Computed values

Calculations on orthorhombic Sr₂CuNiGeSi (space group Pmm2, No. 25) with MACE-MPA-0 (machine-learned potential) (remark: doubtful: it relaxed to a cell whose proportions differ from the given one's by over 8%) yield a mixing energy relative to Sr₂Ni₂GeSi and Sr₂Cu₂GeSi in the P4mm structure of 16.12 meV atom⁻¹.